Calculated properties

Q: What does SG4 give for monoclinic Ca1 La1 Pd1 Zn2 (#5)?
A: The D(E) averaged from about 0.4 eV below to about 0.4 eV above EF is 0.627 states/eV per atom and the ΔH_mix relative to Ca2PdZn2 (Immm) and La2PdZn2 (Immm) is 13.22 meV/atom.